Sr3Fe2O4I2 (I4/mmm) by DFT-r2SCAN -> formation energy -2.16 eV/atom